Calculated properties

| compound | case | theory | remark | log10 of the uptake rate on TiN(100) over that on SiO2 at 150 °C |
|---|---|---|---|---|
| bare (100) face of TiN vs. amorphous SiO2 with 4.1 OH per nm² | initial uptake of (1-ethyl-1,4-cyclohexadiene)(ethylbenzene)ruthenium after the inhibitor ethanol (100 Pa; a layer with a one-molecule gap in each cell wherever it stays), precursor at 10 Pa | transition-state theory on optB88-vdW//r2SCAN+rVV10 (no better than guessing on published processes) | r2SCAN+rVV10 missed its lab check on sticking probabilities; first steps on ideal surfaces, not a film's selectivity; one patch of a glass that a learned potential made; the reference surface relaxed to a lower form; the slab has a lower form; this approach missed its lab check on selectivity; uptake on SiO2 is rough; uptake on TiN(100) may be too low | -42.5 |